DFT results

Within r2SCAN+rVV10, a bilayer of GaSe-type Ga2SSe (S-Ga-Ga-Se from the bottom) on GaS in AbbA CbbC stacking (sites lettered from the bottom, anions in capitals, strained to a common lattice) (remark: not checked against measurements) is found to have a computed energy band gap of 2.30 eV.

Within r2SCAN molecular dynamics, the recoil ejection of In from the surface of pristine In0.5Ga0.5As(110) (kick 50° from the outward normal at a random open azimuth to the In atom, which has 3 In-As bonds to the surface and lies 0.71 Å below the highest atom, 1.46 nm² cell at 0 K, one trajectory after a recoil of 9.646 eV) (remark: may be off, as the trajectory didn't conserve energy well) is found to have a maximum restoring force F_max on In of 1.49 eV/Å, a height gained by the indium atom at the force maximum of 0.71 angstrom, a zenith angle of the direction of travel as the ejected In clears the surface of 67 deg, a kinetic energy of In parallel to the surface at the moment of escape of 3.91 eV, an instantaneous kinetic energy of the substrate atoms as the In breaks clear of 0.71 eV and a Δr_max of the slab atoms as the ejected In comes clear of 0.99 angstrom.

Within LAK on r2SCAN geometries, a Ga atom (neighbours O at 1.83, 1.83, 1.85 and 1.95 Å; nearest metal Ga at 2.95 Å; 2.27 Å from the defect) at interstitial H (charge +1; as a hydroxyl; nearest metals Ga at 2.3 Å, Zn at 2.4 Å, Zn at 2.5 Å, Zn at 2.7 Å and Ga at 2.9 Å) in amorphous indium gallium zinc oxide with an atomic ratio of In:Ga:Zn = 1:3:2 (remark: such values missed their lab check; a learned potential made the glass; includes a lasting rearrangement of the glass) is found to have a ⁷¹Ga quadrupole coupling C_Q (eQV_zz/h) of 26.1 MHz and an asymmetry ηQ of the quadrupole coupling tensor of 0.48.

Within transition-state theory on RPBE with PBEsol's prefactor, a single In adatom at an A step (with a square microfacet) of Pt(111) (remark: the same calculation in r2SCAN+rVV10 missed its lab check on barriers) is found to have a jump rate per path parallel to the step at its foot, 25 °C of 7.8e+06 s⁻¹, a jump rate per path parallel to the step at its foot, 100 °C of 1.1e+08 s⁻¹, a jump rate per path parallel to the step at its foot, 250 °C of 2.1e+09 s⁻¹ and a jump rate per path parallel to the step at its foot, 400 °C of 1.1e+10 s⁻¹.